{"compound": "4H-SiC(0001) surface with every top-layer Si capped by one H, after 6.1 H per nm² are exchanged for Cl", "system": "removal of one surface atom as CCl4(g), 0.98 nm² cell", "method": "RPBE//r2SCAN+rVV10", "remark": "not checked against measurements; an upper bound; on the hexagonally stacked one of this polytype's two terraces", "removal energy at the easiest site found, with any ligands taken from the surface [eV]": 12.41}
{"compound": "amorphous Al2O3 sandwiched between TiN(001) electrodes", "system": "Ti atom (bonded to 5 N at 2.03 to 2.14 Å and 1 O at 2.21 Å; bonded to the added O; 4.2 Å into the electrode from the electrode's outer plane) at O on N's site (4.2 Å into the electrode from the electrode's outer plane) in a stack", "method": "LAK ΔSCF on r2SCAN geometries", "remark": "atoms' shifts narrowly missed their lab check; one small model of the interface; the stack has a lower, rebuilt form", "XPS binding-energy shift of Ti 2p from the same atom's defect-free value [eV]": -0.04}
{"compound": "H-passivated InN(0001), except at the reaction site", "system": "reaction C2H5* + H* → C2H6(g) (recombinative desorption) at two neighbouring top atoms (In-C2H5 and In-H), H on three top atoms in four, 1.30 nm² cell", "method": "r2SCAN+rVV10", "ZPE contribution to the activation energy [eV]": -0.07}
{"compound": "dissociation of adsorbed CHCHCCHO into adsorbed CHCHCCO and H on Ir(100)", "method": "harmonic transition-state theory on RPBE//rev-vdW-DF2", "log10 k_fwd (s⁻¹) at 200 °C": 10.8, "log10 k_fwd (s⁻¹) at 300 °C": 11.5, "log10 k_fwd (s⁻¹) at 400 °C": 11.9, "log10 k_b (s⁻¹ per site, unit coverages) at 300 °C": 8.0}